At the PBEsol+U level, CsYFeS3 (Cmcm) shows a maximum phonon frequency ω_max at the Gamma point (no NAC) of 321 cm⁻¹, a wavenumber of the most intense infrared absorption band of 186 cm⁻¹, an IR intensity ratio I_max/ΣI of 35 %, an integrated intensity of the strongest infrared band of 1038 km/mol per formula unit and a total IR intensity per unit volume of 18.79 km/mol per Å³.
According to DFT-r2SCAN, Mg2Ga2(CN2)5 (P-1) has an ε_elec from r2SCAN of 3.23.
According to DFT-r2SCAN, TiFeIrGa (F-43m) has a G of 120 GPa and a Young's modulus of elasticity of 301 GPa.
According to a learned potential, on a structure that the potential relaxed and DFT didn't, NaBa2Bi (Fm-3m) has a mean atomic volume of the structure optimised with a machine-learned potential and not with DFT of 38.96 Å³ per atom, a formation energy from a machine-learning potential on its own relaxed structure without DFT relaxation of -0.607 eV per atom and an energy relative to competing phases from a machine-learning potential, on a geometry optimized with the potential but not with DFT of 113 meV atom⁻¹.